DFT results

Q: What does r²SCAN+rVV10 shifted to the HSE06 gap give for KLiAgBr3 [P21/m]?
A: The refractive index n at 38° from [100] (λ = 589 nm) is 1.83, the refractive index at 589 nm at 20° to the c axis is 1.85 and the index of refraction along b at a wavelength of 589 nm is 1.86.

Q: What does r²SCAN+rVV10 shifted to the HSE06 gap give for Mg2TeS [I-42d]?
A: The n_⊥c (λ = 589 nm) is 2.28 and the refractive index at 589 nm for light polarized along c is 2.27.

Task: estimate the r²SCAN+rVV10 shifted to the HSE06 gap result for HgIn2TeS3 [P1].
Answer: refractive index n at 40° from [100] (λ = 589 nm) 2.93, refractive index at 589 nm at 55° to the c axis 3.00 and refractive index at 589 nm at 45° to the c axis 3.06

Task: estimate the r²SCAN shifted to the HSE06 gap result for CaYCuS3 [P21/m].
Answer: refractive index n at 34° from [100] (λ = 589 nm) 2.52, index of refraction along b at a wavelength of 589 nm 2.60 and refractive index at 589 nm at 46° to the c axis 2.64

Q: What does r²SCAN shifted to the HSE06 gap give for monoclinic silver dimolybdate [P21/c]?
A: The refractive index approximately perpendicular to (001) at a wavelength of 589 nm is 2.46, the index of refraction along b at a wavelength of 589 nm is 2.48 and the refractive index n at 9° from [100] (λ = 589 nm) is 2.51.

Q: What does r²SCAN+rVV10 shifted to the HSE06 gap give for Rb3OF [C2/c]?
A: The index of refraction along b at a wavelength of 589 nm is 1.76, the refractive index at 589 nm at 15° to the c axis is 1.90 and the refractive index n at 23° from [100] (λ = 589 nm) is 2.06.

Q: What does r²SCAN shifted to the HSE06 gap give for PbTiF6 [R-3m]?
A: The n_⊥c (λ = 589 nm) is 1.76 and the refractive index at 589 nm for light polarized along c is 1.80.

Task: estimate the r²SCAN+rVV10 shifted to the HSE06 gap result for Ga2SbSe4 [P4/nnc].
Answer: n_⊥c (λ = 589 nm) 3.43 and refractive index at 589 nm for light polarized along c 3.10

Task: estimate the r²SCAN+rVV10 shifted to the HSE06 gap result for C14H24LiP [P-1].
Answer: refractive index n at 47° from [100] (λ = 589 nm) 1.65, real part of the refractive index at 589 nm with the electric field 45° off the b axis 1.72 and real part of the refractive index at 589 nm with the electric field 51° off the b axis 1.74

Task: estimate the r²SCAN+rVV10 shifted to the HSE06 gap result for KIBr [C2/m].
Answer: index of refraction along b at a wavelength of 589 nm 1.68, refractive index at 589 nm at 21° to the c axis 1.68 and refractive index n at 17° from [100] (λ = 589 nm) 2.90

Q: What does r²SCAN+rVV10 shifted to the HSE06 gap give for Li2SnGeCl6 [R3]?
A: The n_⊥c (λ = 589 nm) is 1.98 and the refractive index at 589 nm for light polarized along c is 1.96.

Q: What does r²SCAN+U shifted to the HSE06 gap give for Mg2V3O8 [P63mc]?
A: The n_⊥c (λ = 589 nm) is 2.60 and the refractive index at 589 nm for light polarized along c is 2.05.